With DFT (r2SCAN), we obtain for BaCaMg4Bi4 [Cmme] a lattice constant a of 6.467 Å, a lattice constant b of 14.96 Å, a lattice constant c of 12.88 Å, a density of 5.920 g/cm³ and a mean distance to the nearest neighbour of 3.069 Å.
Calculations on BeZn2Se2Te [P3m1, No. 156] with DFT (PBEsol) yield a lattice constant a of 3.984 Å, a lattice constant c of 9.735 Å, a density of 5.279 g/cm³ and a mean distance to the nearest neighbour of 2.364 Å.